* Mg2ZnO3 (I4/mmm, tetragonal): DFT-HSE06 calculated minimum direct band gap 5.128 eV
* Sr2YLuAg2Se6 (Cm, monoclinic): DFT-PBEsol average volume per atom 25 Å³/atom
* CsCd2BO3Cl2 (R32, rhombohedral): DFT (LDA) elastic constant C33 21.95 GPa, elastic constant C44 4.17 GPa, largest normal-mode wavenumber at the simulation cell's Brillouin-zone center 1251 cm⁻¹, ν (Hill average) 0.368, speed of sound (longitudinal, polycrystalline) 3.285 km/s, polycrystalline shear wave velocity 1.503 km/s
* Mg2AuN (R3m): optB88-vdW (remark: doubtful: it includes the strain energy of another functional's geometry) enthalpy of formation -0.8 eV atom⁻¹